Simulation summary

When PdPt₃Ge₈ (Pm3̄m) is calculated with r²SCAN, the ΔH_f is -0.2 eV/atom.
We ran r²SCAN on Zr₃Co₃Zn₂Hg (Amm2) (-4.5% (001) biaxial strain) (remark: doubtful) and found that its strain energy E_s is 38.95 meV/atom and its direction-averaged in-plane stress σ_ip (positive for tension) is -8.372 GPa.
We ran optPBE-vdW on Pt₅Ag₃ (Amm2) and found that its near-Fermi-level density of states (DOS, window half-width ≈ 0.2 eV) is 0.809 states/eV per atom.
When Sc₅In₃ (P6₃/mcm) is calculated with MACE-MPA-0 (machine-learned potential), the Debye temperature Θ_D from the average sound velocity is 302.6 K.